Simulation summary

Formula	Case	Method	Remark	Distance from H to the nearest host atom [Å]	Coordination number of H
additional H atom in a-Ru72B28	mean over cells, at the highest saddle of the easiest endless path	r2SCAN	a learned potential made the glass	1.69	3.3